{"formula": "monoclinic Sc5Al3N8", "sg": "P2/m", "case": "54% unlike-species pairs, Pm ordering", "xc": "TPSS", "remark": "doubtful: it includes the strain energy of another functional's geometry", "energy relative to the Pm order with 33% unlike pairs [meV/atom]": 56.69}
{"formula": "monoclinic GaAl3N4", "sg": "Pm", "case": "42% unlike-species pairs, Pm ordering", "xc": "PET-MAD-S 1.6 (machine-learned potential)", "energy relative to the Pm order with 33% unlike pairs [meV/atom]": -0.585}
{"formula": "Ge4SSeTe2", "sg": "Pm", "case": "Pm order with 17% unlike pairs", "xc": "rev-vdW-DF2", "energy relative to the Pm order with 33% unlike pairs [meV/atom]": 1.837}